DFT results

With DFT (r2SCAN), we obtain for a Zn atom (bonded to 6 O; to 5 O without the defect; 2.66 Å from the defect) at interstitial H (charge +1; as a hydroxyl; nearest metals In at 2.5 Å, In at 2.6 Å, Zn at 2.7 Å, In at 2.8 Å and Zn at 2.8 Å) in amorphous In-Ga-Zn oxide (In:Ga:Zn = 1:1:2) (remark: such values missed their lab check; a learned potential made the glass) a ⁶⁷Zn C_Q of 22.5 MHz and an asymmetry parameter η of the electric field gradient tensor of 0.34.

Calculations on a Zn atom (bonded to 4 O; 3.59 Å from the defect) at interstitial H (charge -1; as a hydroxyl; nearest metals Ga at 2.5 Å, In at 2.6 Å, In at 2.8 Å, In at 2.8 Å and In at 3.1 Å) in amorphous InGaZnO4 of low density (5.24 g/cm³) with DFT (r2SCAN) (remark: such values missed their lab check; a learned potential made the glass; metals trap two of the electrons, and in HSE06 such forms are almost never as stable as charge +1) yield a ⁶⁷Zn C_Q of -22.6 MHz and an asymmetry parameter η of the electric field gradient tensor of 0.69.

With HSE06 on r2SCAN geometries, we obtain for a Zn atom (bonded to 4 O; 3.75 Å from the defect) at interstitial H (charge +1; as a hydroxyl; nearest metals Zn at 2.1 Å, Zn at 2.4 Å, In at 2.6 Å, In at 2.7 Å and Zn at 2.7 Å) in In-Zn-O in the amorphous phase (In:Zn at. ratio 1:3) (remark: such values missed their lab check; a learned potential made the glass; includes a lasting rearrangement of the glass) a ⁶⁷Zn C_Q of 15.4 MHz.

Calculations on a Zn atom (bonded to 5 O; 3.71 Å from the defect) at interstitial H (charge -1; as a hydroxyl; nearest metals Ga at 2.4 Å, Ga at 2.5 Å, Zn at 2.5 Å, Ga at 2.7 Å and Ga at 2.9 Å) in Ga-Zn-O in the amorphous phase (Ga:Zn at. ratio 1:1) with HSE06 on r2SCAN geometries (remark: such values missed their lab check; a learned potential made the glass; metals trap two of the electrons, and in HSE06 such forms are almost never as stable as charge +1; includes a lasting rearrangement of the glass) yield a ⁶⁷Zn C_Q of 13.3 MHz.